Simulation summary

We ran rev-vdW-DF2 on fluorine [P2₁/c, no. 14] and found that its Hill shear modulus is 2.30 GPa, its Young's modulus (Voigt–Reuss–Hill average) is 6.08 GPa and its isotropic Poisson ratio (VRH) is 0.320. When DyFe₃B₂ [P6/mmm, no. 191] is calculated with PET-OMat-S (machine-learned potential), the Hill shear modulus is 78.67 GPa, the Young's modulus (Voigt–Reuss–Hill average) is 205.9 GPa, the elastic tensor component C11 is 282.0 GPa, the elastic tensor component C12 is 139.3 GPa, the elastic tensor component C13 is 146.0 GPa and the elastic tensor component C33 is 204.8 GPa. We ran SevenNet-l3i5 (machine-learned potential) on Cu2STe [R3m] (remark: without LO-TO splitting) and found that its highest phonon wavenumber at q = 0 (without LO–TO splitting) is 314 1/cm. When ScHf₃C₂Te₂ [P3m1, no. 156] is calculated with hybrid DFT (HSE06), the average DOS within approximately ±0.2 eV of the Fermi level is 0.250 states/eV per atom. When Zr₂Au₄Ag₃ [C2/m, no. 12] is calculated with DFT (r2SCAN), the average DOS within approximately ±0.2 eV of the Fermi level is 0.392 states/eV per atom. We ran GLLB-SC on zincblende beryllium selenide [F4̄3m, no. 216] and found that its calculated E_gap is 4.20 eV. Experiment gives it a band gap of 4.2 eV. We ran DFT (r2SCAN) on Sn₉Si₂C [P3m1, no. 156] (ε_[11̄00] = -1.6%, uniaxial) and found that its cell parameter a is 4.275 Å, its c-axis lattice parameter is 21.72 Å, its ρ is 5.431 g/cm^3, its avg. NN distance r_NN is 2.567 Å, its minimum distance from C to its nearest neighbors is 2.204 Å and its largest C–ligand distance in the first coordination shell is 2.204 Å. When C₁₈H₈N₄O₂ [P2₁/c, no. 14] (at 4 GPa) is calculated with DSH, the calculated E_gap is 2.29 eV.